formula; system; theory; remark; result
clean Al(111); etch step CH3Cl(g) → CH3 (on 1 Al) + Cl (on 1 Al) (CH3Cl breaking its C-Cl bond), 1.10 nm² cell; r²SCAN+rVV10; -; "ΔZPE of activation from the adsorbed state -0.10 eV; zero-point vibrational energy correction to the TS energy, with separated reactants as the zero of energy -0.08 eV; ZPE contribution to the adsorption energy of the unreacted adsorbed state 0.02 eV; ZPE correction to the reaction energy (separated reactants → product) -0.05 eV"
otherwise bare InN(10-10); "reaction NH2* + H* → NH* + H2(g) (elimination from an adsorbed fragment; the group's H leaves with the other site's H, and its N atom bonds to that site) at two bonded surface atoms (In-NH2 and N-H), 1.61 nm² cell"; r²SCAN+rVV10; the surface rearranged as it relaxed; "E_ZPE(TS) − E_ZPE(initial state) -0.23 eV; ZPE correction to the reaction energy, with separated products as the final state -0.34 eV"
fluorinated bixbyite-phase In₂O₃(111), surface F density 10.1 nm⁻²; etch step *InF3 + *O + HF(g) + H2O(g) → *InF3-F + *O-H + H2O(g) (HF splitting its H-F bond over InF3 and O, with H2O as the proton's relay), at a site with one In that starts bonded to O at 2.09, O at 2.17, O at 2.29, F at 2.11, F at 2.16 and F at 2.24 Å, 1.78 nm² cell; r²SCAN+rVV10; the surface has many forms, and lower ones may exist; "ZPE correction to E_a (adsorbed state → TS) -0.08 eV; change in zero-point energy from the separated reactants to the transition state 0.12 eV; vibrational zero-point term in the energy of co-adsorption of both unreacted molecules 0.20 eV"
α-cristobalite SiO₂(101) with a single-silanol density of 4.9 nm⁻²; "reaction O-Ta(NMe2)4* + NH2 → O-Ta(NMe2)3(NMeCH2)* + NH3 (hydrogen abstraction by a radical; following O-H* + Ta(NMe2)5 → O-Ta(NMe2)4* + HNMe2; the grafted Ta is bonded to one O of the surface), 1.63 nm² cell"; r²SCAN+rVV10; -; "ΔZPE (adsorbed reactants → transition state) -0.01 eV; ZPE(TS) − ZPE(separated reactants) 0.02 eV; vibrational zero-point energy of the separated products relative to the separated reactants 0.05 eV"
clean Cu(110); reaction SiH2Cl2 → SiH2Cl* + Cl* (dissociative adsorption), 1.08 nm² cell; r²SCAN+rVV10; -; "zero-point vibrational energy (ZPVE) correction to the barrier height, measured from the adsorbed state -0.02 eV; ZPE correction to the apparent activation barrier, measured from the separated reactants -0.06 eV; change in the pre-reaction adsorption energy on including ZPE -0.04 eV"
Ge(111):H (1 H per top Ge); etch step (*Ge)SiH2F + HCl(g) → *GeH + SiH2ClF(g) (HCl breaking the last Si-Ge back bond), 1.25 nm² cell; r²SCAN+rVV10; -; "ZPE correction to E_a (adsorbed state → TS) -0.04 eV; change in zero-point energy from the separated reactants to the transition state -0.01 eV; ZPE(adsorbed reactant state) − ZPE(separated reactants) 0.03 eV; vibrational zero-point energy of the separated products relative to that of the separated reactants 0.05 eV"
hydroxylated rutile SnO₂(110) with 4.7 terminal OH and 4.7 bridging OH per nm²; "reaction O-In(acac)2* + H2O → O-In(OH)(acac)* + Hacac (co-reactant's ligand exchange; following O-H* + In(acac)3 → O-In(acac)2* + Hacac; the grafted In is bonded to one O and one OH of the surface), 1.29 nm² cell"; r²SCAN+rVV10; sensitive to the slab's thickness; "zero-point vibrational energy (ZPVE) correction to the barrier height, measured from the adsorbed state -0.03 eV; ZPE correction to the apparent activation barrier, measured from the separated reactants 0.09 eV; change in the pre-reaction adsorption energy on including ZPE 0.12 eV"
bare Pt(111); "reaction F* + H* → HF (ligand's removal by adsorbed hydrogen; following HF → F* + H*), 1.07 nm² cell"; r²SCAN+rVV10; its electronic state is in doubt; "E_ZPE(TS) − E_ZPE(initial state) -0.02 eV; ZPE correction to the reaction energy, with separated products as the final state 0.07 eV"
β-Si₃N₄(0001) at surface densities of 6.0 Cl nm⁻² and 6.0 NH nm⁻²; etch step (*N)2(*NH)SiCl + HF(g) → (*N)(*NH)SiClF + *NH (HF breaking the Si-N back bond (to *N)), 1.50 nm² cell; r²SCAN+rVV10; -; "ZPE correction to E_a (adsorbed state → TS) 0.00 eV; change in zero-point energy from the separated reactants to the transition state 0.03 eV; ZPE(adsorbed reactant state) − ZPE(separated reactants) 0.04 eV; zero-point energy correction to the reaction energy relative to the separated reactants 0.11 eV"
clean m-WO₃(001); ligand transfer O* + Hacac → O-H* + acac*, which hands acac to a top W atom (originally bonded to 5 O), 1.08 nm² cell; r²SCAN+rVV10; "its electronic state is in doubt; the saddle covers only part of the step; the saddle may be that of another motion"; "ΔZPE of activation from the adsorbed state -0.07 eV; zero-point vibrational energy correction to the TS energy, with separated reactants as the zero of energy -0.03 eV"
hydroxylated hexagonal La2O3(0001), with 10.0 OH per nm²; "reaction O-H* + O-Ti(NMe2)3* → (O)2Ti(NMe2)2* + HNMe2 (later ligand exchange; following O-H* + Ti(NMe2)4 → O-Ti(NMe2)3* + HNMe2; the grafted Ti is bonded to one O and one OH of the surface), 1.20 nm² cell"; r²SCAN+rVV10; -; E_ZPE(TS) − E_ZPE(initial state) -0.10 eV
bare InP(110) surface; "etch step *In + *PH2 + HBr(g) → *In-Br + PH3(g) (HBr turning PH2 into PH3; once the site has reacted with 2 HBr), 1.47 nm² cell"; r²SCAN+rVV10; the reference surface relaxed to a lower form; "ΔZPE of activation from the adsorbed state -0.02 eV; zero-point vibrational energy correction to the TS energy, with separated reactants as the zero of energy 0.02 eV; ZPE contribution to the adsorption energy of the unreacted adsorbed state 0.04 eV; difference in zero-point vibrational energy between the separated products and the separated reactants 0.01 eV"
GaN(0001) with three Cl for every four top Ga atoms; etch step *GaCl2 + *N + HF(g) + H2O(g) → *GaCl2-F + *N-H + H2O(g), where F is shared with Ga (HF splitting its H-F bond over GaCl2 and N, with H2O as the proton's relay), 1.05 nm² cell; r²SCAN+rVV10; "other bonds change too; the polar slab has an unscreened field; the saddle covers only a later part of the step"; "ΔZPE of activation from the adsorbed state -0.11 eV; zero-point vibrational energy correction to the TS energy, with separated reactants as the zero of energy 0.06 eV"
H/AlN(000-1); reaction GaCH3(g) + H* → GaH(CH3)* (insertion in a surface bond) at a surface N atom, H on three top atoms in four, 1.00 nm² cell; r²SCAN+rVV10; -; "zero-point vibrational energy (ZPVE) correction to the barrier height, measured from the adsorbed state -0.15 eV; ZPE correction to the apparent activation barrier, measured from the separated reactants -0.10 eV; change in the pre-reaction adsorption energy on including ZPE 0.06 eV; ZPE correction to the reaction energy, separated reactants → product -0.01 eV"
clean InSb(110); "reaction Si2H6(g) → SiH3* + SiH3* (dissociative adsorption; SiH3 goes to the In atom and SiH3 to the Sb atom) at two bonded surface atoms (bare In and bare Sb), 1.80 nm² cell"; r²SCAN+rVV10; -; "zero-point vibrational energy (ZPVE) correction to the barrier height, measured from the adsorbed state -0.05 eV; ZPE correction to the apparent activation barrier, measured from the separated reactants -0.03 eV; change in the pre-reaction adsorption energy on including ZPE 0.02 eV; ZPE correction to the reaction energy, separated reactants → product 0.00 eV"
clean InAs(001) β2(2×4); reaction In(CH3)3(g) → In(CH3)2* + CH3* (dissociative adsorption) at the two atoms of one dimer (bare As and bare As), the dimer is a top one, 2.96 nm² cell; r²SCAN+rVV10; -; "zero-point vibrational energy (ZPVE) correction to the barrier height, measured from the adsorbed state 0.01 eV; ZPE correction to the apparent activation barrier, measured from the separated reactants 0.03 eV; change in the pre-reaction adsorption energy on including ZPE 0.02 eV; ZPE correction to the reaction energy, separated reactants → product 0.08 eV"
α-Al₂O₃(0001) hydroxylated to 15.3 bridging OH/nm²; reaction O-H* + BMe3 → O-BMe2* + CH4 (first ligand exchange), 1.37 nm² cell; r²SCAN+rVV10; -; "ΔZPE (adsorbed reactants → transition state) 0.02 eV; ZPE(TS) − ZPE(separated reactants) 0.08 eV; vibrational zero-point contribution to the adsorption energy ΔE_ads in the pre-reaction complex 0.06 eV; vibrational zero-point energy of the separated products relative to the separated reactants 0.01 eV"